Crystal	Space group	Case	Method	Remark	Result
Si(100)-(2×1), with one H on each dimer atom	-	reaction Si-H* + NiCp2 → Si-Ni(C5H5)* + CpH (ligand exchange on a hydrogen-ended surface), 1.18 nm² cell	r²SCAN+rVV10	not checked against measurements	adsorption energy of the reactant before it reacts (negative values mean binding) -0.49 eV; reaction energy ΔE, separated reactants → separated products -0.03 eV; energy of reaction from isolated reactants to adsorbed products, before any product desorbs 0.01 eV
rutile stannic oxide	-	substitutional iron impurity at the tin site (FeSn), -1 charge state with 5 unpaired e⁻	HSE	-	Fe-O bond length (4 nearest O atoms) 2.04 angstrom; Fe–O stretching force constant for the 4 nearest O neighbors 2.2 eV/Å²; distance from Fe to each of its 5th through 6th closest O neighbors 2.04 angstrom; radial spring constant between iron and the 5th to 6th closest oxygen atoms 1.9 eV/Å²
bare In0.5Ga0.5As(110) slab	-	etch step *Ga + *AsH2 + HF(g) → *Ga-F + AsH3(g) (HF turning AsH2 into AsH3, with its F going to Ga; once the site has reacted with 2 HF), in-plane cell area of 1.46 nm²	rev-vdW-DF2//r²SCAN+rVV10	not checked against measurements; other bonds change too; the alloy is an ordered stand-in	reaction energy from separated reactants to separated products at the most favorable site found 0.16 eV
Y2Si2O7 glass	-	reaction Si-O + HF → Si-F + H-O of one molecule with one Si-O bond, with the unreacted molecule near a typical 1.64 Å bond between the Si to be attacked (4 O neighbors) and the leaving O (2 Si neighbors, bond angle 134°)	r²SCAN+rVV10	a learned potential made the glass; other bonds change too	Si–O distance for the scissile bond (attacked to departing atom) 1.72 angstrom; Si···F separation of the attacked centre and the guest molecule's F 2.69 angstrom; d(F_molecule–H_transferred) 1.06 angstrom; internuclear distance r from the migrating H to the leaving-group O 1.27 angstrom
freestanding (011)-oriented HfO2 thin film 8 cation layers thick, cut from the ferroelectric orthorhombic Pca2_1 phase	-	top and bottom surfaces each losing 1 O per 37 Å² cell and gaining 2 F per O lost, polar direction c	one-shot HSE06 on r²SCAN+rVV10 orbitals and geometries	not checked against measurements; includes the effect of the field from its faces' net charge; the bare film is only metastable; it may have no barrier to the lower form; only metastable	total-energy change per oxygen atom of the bare film replaced by 2 F, with uptake of HF and release of H2O (exothermic if negative) -2.918 eV
ordered Hf0.5Zr0.5O2	Pc	vacancy-tungsten pair (VHf–WHf), polar orthorhombic phase, Hf and Zr in alternate (001) planes, charge -1, spin 1/2, about C1 symmetry, nucleus: W with 7 O at 1.74 to 2.30 Å, part of the defect, 3.67 Å from the atom with the most spin	PBEsol on HSE06 geometries	this charge is never the stable one	N↑ − N↓ in the atom's Voronoi cell -0.001 electrons
reaction Ru(C6H6)(chd)* → Ru(cyclo[CCHCHCHCHCH])(chd)* + H* on Al/Ru-terminated RuAl(110)	-	chd: 1,3-cyclohexadiene	harmonic transition-state theory on r²SCAN+rVV10//rev-vdW-DF2	the same calculation in rev-vdW-DF2 missed its lab check on barriers; an adsorbate's ring lies on the surface, and has nearly left its metal; the slab's lower magnetic state isn't used	log10 of the reverse rate constant in s⁻¹ at 300 °C, per site at unit coverages -12.5
amorphous oxide with a metal composition of In:Ga:Zn = 1:1:2	-	O atom (bonded to 2 Ga and 1 Zn; 3.29 Å from the defect) at an O vacancy (charge 0; the missing O was bonded to 1 In, 1 Ga and 2 Zn; nearest metals Ga at 1.6 Å, In at 1.6 Å, Zn at 2.7 Å, Zn at 2.9 Å and Ga at 3.1 Å)	r²SCAN	such values missed their lab check; a learned potential made the glass	¹⁷O quadrupole coupling C_Q (eQV_zz/h) 5.12 MHz; electric-field-gradient (EFG) asymmetry η 0.49